At the DFT-PBEsol level, a (101)-oriented BaFe2Si2 surface in I4/mmm, no. 139 (3.8 Å thick film) shows a net magnetization of 0.59 Bohr magnetons per atom.

At the HISS level, BaYCuSe3 in P2_1/m, no. 11 shows a computed band-gap energy of 1.86 eV.

According to DFT-PBEsol, a Cd_Cu center in YScAgCu in P4mm, no. 99 (sublattice concentration 1/8) has an energy of substitution of 0.02 eV.

At the r2SCAN+SOC level, a neutral Cu vacancy in TiIrCuAl in F-43m (32-atom cell) shows a density of electronic states g(E) within roughly 0.4 eV on either side of the Fermi level of 0.647 states/eV per atom.